Calculated properties

[PBEsol] NbN (space group I41md), (110) surface, 5.1 Å film (remark: doubtful: it includes the strain energy of another functional's geometry): surface energy = 3.1 J/m²
[PBE] hexagonal molybdenum phosphide MoP2 (space group P63/mmc), substitutional tantalum on the molybdenum site (Ta_Mo), 1/8 substitution: calculated gap between filled and empty levels = 0.000 eV
[PBE] Hf3Se5Te, 2D sheet: electron affinity = 4.9 eV
[PET-OMat-S (machine-learned potential)] Li4Mg3Bi (space group Im-3m): elastic Debye temperature = 283.7 K